At the SevenNet-0 (machine-learned potential) level, SrPbCa2Zn2S6 in Amm2 (remark: doubtful: the cell and its end members may not have kept one structure) shows an E_mix (ref. PbCaZnS₃ and SrCaZnS₃, both Cmcm) of -0.189 meV/atom.